Q: What does HLE17 give for the V_N× defect in a sheet of CuC3NH4I (40-atom host supercell) (remark: doubtful)?
A: The ionization potential (IP) is 6.02 eV.

Task: estimate the DFT-r2SCAN result for the (11-20) surface of rhombohedral ordered In0.2Ga0.2Al0.6Sb (R3m) (film thickness 4.4 Å).
Answer: ionization potential (IP) 5.24 eV